Calculations on Ir incorporated on the Ba sublattice in rhombohedral BaTiO₃ with r2SCAN meta-GGA yield a net atomic charge of Ir from Bader analysis, defect charge state +5 of 2.28 e, a net atomic charge of Ir from Bader analysis, defect charge state +4 of 2.10 e, a net atomic charge of Ir from Bader analysis, defect charge state +3 of 1.85 e, a net atomic charge of Ir from Bader analysis, defect charge state +1 of 1.35 e and a net atomic charge of Ir from Bader analysis, defect charge state -1 of 0.63 e.
With r2SCAN meta-GGA, we obtain for Ir incorporated on the Cu sublattice in cuprite Cu₂O (remark: this charge state isn't settled) a net atomic charge of Ir from Bader analysis, defect charge state +1 of 0.21 e and a net atomic charge of Ir from Bader analysis, defect charge state -2 of -0.46 e.